Calculated properties

According to DFT (r2SCAN), tetragonal Ba3ZrRuO7 (I4mm) has a bulk elastic modulus of 125 GPa.

At the r²SCAN+rVV10 level, rhombohedral SnGe4Te4Se (R3m) shows a distance between the nearest tin and selenium atoms of 2.81 Å and a distance between the nearest germanium and tellurium atoms of 2.82 Å.